Calculated properties

With optB88-vdW, we obtain for La2GaAl2Si3 in Pm (remark: doubtful: it includes the strain energy of another functional's geometry) a formation energy from the elements of -0.46 eV atom⁻¹.
With DFT-PBEsol, we obtain for HfZr2TiN4 in P3m1 a formation energy from the elements of -1.82 eV atom⁻¹.
Calculations on Cd8La2LiZn in Pmm2 with DFT-r2SCAN yield a formation energy from the elements of -0.27 eV atom⁻¹.
Calculations on SrPdIn in P-62m with PET-MAD-S 1.6 (machine-learned potential) yield a formation energy from the elements of -0.71 eV atom⁻¹.
With SG4, we obtain for Cd2Ga8Sb8TeS in Pm a formation energy from the elements of -0.13 eV atom⁻¹.
With PET-MAD-S 1.6 (machine-learned potential), we obtain for Li2Ta3N5 in C2/m a formation energy from the elements of -1.33 eV atom⁻¹.
Calculations on NbMoN2 in P-31m with DFT-r2SCAN yield a formation energy from the elements of -0.83 eV atom⁻¹.
Calculations on Na4Lu4SeS7 in R3m with WC (remark: doubtful: it includes the strain energy of another functional's geometry) yield a formation energy from the elements of -1.91 eV atom⁻¹.
Calculations on Cd2ZnS2Te in P3m1 with DFT-PBEsol yield a formation energy from the elements of -0.50 eV atom⁻¹.
With DFT-PBEsol, we obtain for Mo5Ir4Ni in P4/mmm a formation energy from the elements of -0.24 eV atom⁻¹.
Calculations on Zr2AlSi2 in C2/c with r²SCAN+SOC (remark: doubtful: it includes the strain energy of another functional's geometry) yield a formation energy from the elements of -0.78 eV atom⁻¹.
With PET-OMat-S (machine-learned potential), we obtain for In2Ga2Al2PN5 in C2 a formation energy from the elements of -0.46 eV atom⁻¹.
Calculations on Ti8Ir2Ga in C2/m with DFT-PBEsol yield a formation energy from the elements of -0.48 eV atom⁻¹.
With WC, we obtain for WPt2 in Cmcm (remark: doubtful: it includes the strain energy of another functional's geometry) a formation energy from the elements of -0.36 eV atom⁻¹.
With DFT-PBEsol, we obtain for RbNbCl6 in R-3 a formation energy from the elements of -1.53 eV atom⁻¹.
With DFT-HSE06, we obtain for YPdSn in P-62m a formation energy from the elements of -1.11 eV atom⁻¹.